Calculated properties

r2SCAN+rVV10 run on perovskite BaZrO3, stress-free, space group I4/mcm (remark: not checked against measurements) finished: average bond length at the Ba sites = 2.960 Å, Ba-site ECoN = 11.9, average bond length at the Zr sites = 2.098 Å, Zr-site ECoN = 6